Calculated properties

PBE barriers and bonds in kinetic Monte Carlo run on Au on Pd(100) at +2% strain, at 350 K and 0.1 ML/s finished: base-10 logarithm of the areal density of islands in cm⁻² = 12.68, seed-layer fraction not covered at 1 monolayers = 2.62 %